First-principles data

Q: What does optB88-vdW give for a two-dimensional crystal of F2I2O6Sn (No. 4) (1 layer)?
A: The conduction band minimum below the vacuum level is 4.53 eV.

Task: estimate the hybrid DFT (HSE06) result for the (100) surface of Al2PAs (Pca21) (6.8 Å film).
Answer: conduction band minimum below the vacuum level 3.74 eV